Simulation summary

DD-RSH-CAM run on strontium metavanadate in No. 12, Mo_V defect (remark: The perfect crystal gains by a distortion that a defect or a carrier set off in another calculation, so it is probably unstable at 0 K, and these numbers are for the undistorted form) finished: (+/0) thermodynamic transition level above the valence band edge = 2.96 eV, (+/0) thermodynamic transition level below the conduction band edge = 2.34 eV